Calculated properties

wurtzite ZnO in P63mc, Cu on Zn's site next to Si on Zn's site, charge +2, spin 1/2, about C1 symmetry, nucleus: Cu with 3 O at 1.88 to 1.89 Å, part of the defect and with the most spin by DFT-HSE06 (remark: transition-metal guests' couplings missed their lab check; the orbital term is left out, and may be large) -> dipolar ⁶³Cu hyperfine coupling A_dip (A∥ = A_iso + 2A_dip) -284 MHz
α-quartz SiO2, complex of a zirconium-on-silicon substitution and a copper interstitial, charge +2, spin 1/2, about C1 symmetry, nucleus: Cu with 4 O at 1.88 to 2.28 Å, part of the defect and with the most spin by DFT-HSE06 (remark: transition-metal guests' couplings missed their lab check; the orbital term is left out, and may be large) -> dipolar ⁶³Cu hyperfine coupling A_dip (A∥ = A_iso + 2A_dip) 267 MHz
α-Al2O3 in R-3c, complex of a zinc-on-aluminum substitution and a copper interstitial, charge +1, spin 1/2, about C1 symmetry, nucleus: Cu with 6 O at 1.95 to 2.09 Å, 1 Zn at 2.18 Å and 1 Al at 2.28 Å, part of the defect and with the most spin by DD-PBE0 on HSE06 geometries (remark: transition-metal guests' couplings missed their lab check; the orbital term is left out, and may be large) -> dipolar ⁶³Cu hyperfine coupling A_dip (A∥ = A_iso + 2A_dip) -291 MHz